- CaMgH4 (P21/m), -0.75% biaxial strain in the (010) plane: PET-OMat-S (machine-learned potential) (remark: without LO-TO splitting) maximum zone-center phonon frequency (no LO-TO splitting) 1384 cm^-1
- Sn$_{3}$Se$_{2}$Te (I4/mmm): GGA-PBEsol (remark: without LO-TO splitting) maximum zone-center phonon frequency (no LO-TO splitting) 109 cm^-1